Simulation summary

Formula, Space group, System, Theory, Remark, Result
niobium cobalt germanide (Nb3Co4Ge4), #71, -, SevenNet-0 (machine-learned potential), -, formation energy -0.4 eV per atom
Hf3ZrTi4Ge4, Amm2, -, PET-OMat-S (machine-learned potential), -, cell volume per atom 18 Å³/atom
Ga8Se5S3, #156, "silicon substituting for gallium (Si_Ga) (site 3 of 8), 4.17% Si doping", rev-vdW-DF2, doubtful, total spin magnetic moment of the cell 0.103 μ_B; largest local spin magnetic moment μ_spin 0.003 μ_B
titanium ruthenium silicide (TiRu6Si5), #12, "neutral silicon vacancy (V_Si) (site 1 of 3), 36 atoms/cell", HSEsol, -, density of states within about 0.4 eV of the Fermi energy 0.154 states/eV per atom
Ta, #229, "substitutional rhenium (Re_Ta), on 1 of 32 sublattice sites", r²SCAN, -, density of states within about 0.4 eV of the Fermi energy 1.186 states/eV per atom
SnSi7Ge8, #156, "neutral oxygen in an interstitial position (O_i), 32 atoms/cell", HSE, -, computed largest gap near E_F 0.771 eV; computed electronic gap between occupied and empty levels 0.771 eV
SnAg2SeTe2, #8, "copper substituting for silver (Cu_Ag), on 1 of 12 sublattice sites", r²SCAN, -, computed electronic gap between occupied and empty levels 0.164 eV
AgRh3Pt5 intermetallic, #42, -, GGA-PBEsol, -, density of states within about 0.4 eV of the Fermi energy 1.577 states/eV per atom; arithmetic mean of the Voigt and Reuss shear moduli 93.25 GPa; E_VRH 250.3 GPa; maximum zone-centre vibrational frequency of the computational cell 203.5 1/cm; mixing energy relative to Rh4Pt5 and Ag4Pt5 in the I4/mmm structure 58.69 meV atom⁻¹; isotropic Poisson ratio (VRH) 0.342